Computed values

formula, symmetry, case, method, V/N [Å3/atom]
orthorhombic Mo2RhCo, Pmmm, -, DFT-PBEsol, 13.4
Zr3Sc3Ru2Pd4, I4/mmm, -0.8% biaxial strain in the (110) plane, DFT-r2SCAN, 17.6
monoclinic Ir2SOCl2, Pm, -, r2SCAN+D3(BJ), 17.4
PtPd, I41/amd, -, DFT-r2SCAN, 15.1